{"compound": "monoclinic Ge11 Si1", "space_group": "#5", "system": "As substituting for Ge (As_Ge) (site 1 of 6), sublattice concentration 1/44", "method": "GFN1-xTB (tight binding)", "calculated energy separation between the highest filled and lowest empty states [eV]": 0.000}
{"compound": "orthorhombic N4 Nb1 Ti1 W2", "space_group": "#25", "system": "neutral W vacancy (V_W) (site 2 of 2), 32-atom supercell, referenced to the pure elements", "method": "DFT-LDA", "remark": "doubtful: it includes the strain energy of another functional's geometry", "ΔEf [eV]": -0.18}
{"compound": "orthorhombic In4 Ir1 Pt1 Sc2", "space_group": "#38", "system": "neutral Ir on the In site (Ir_In) (12-fold site), periodic cell with 24 atoms", "method": "SCAN+rVV10", "electronic DOS in a window of about ±0.4 eV centered on the Fermi energy [states/eV per atom]": 0.462}
{"compound": "Ni3Fe", "space_group": "P4/mmm", "system": "(110) surface, 3.5 Å film", "method": "PBEsol+SOC", "electron work function [eV]": 4.86}
{"compound": "trigonal Mo2 Nb1", "space_group": "#164", "method": "PET-MAD-S 1.6 (machine-learned potential)", "E_form [eV per atom]": -0.07}
{"compound": "cubic In2 N1 O1 Y6", "space_group": "#225", "system": "neutral O vacancy (V_O), periodic cell with 40 atoms", "method": "HSE06 hybrid DFT", "electronic DOS in a window of about ±0.4 eV centered on the Fermi energy [states/eV per atom]": 0.485}
{"compound": "orthorhombic K2 Pd1 Se2", "space_group": "#71", "system": "neutral Se on the Pd site (Se_Pd), 35-atom supercell, referenced to the pure elements", "method": "SCAN+rVV10", "remark": "doubtful: it includes the strain energy of another functional's geometry", "ΔEf [eV]": 0.63}
{"compound": "tetragonal In1 Rh5 Ta4", "space_group": "#123", "method": "r2SCAN meta-GGA", "cell volume per atom [Å³ per atom]": 15.8}